DFT results

orthorhombic Ga2AlAs2Sb(100) surface (space group No. 31), film thickness 6.2 Å by vdW-DF-C09 (remark: doubtful: it includes the strain energy of another functional's geometry) => surface energy 0.82 J/m^2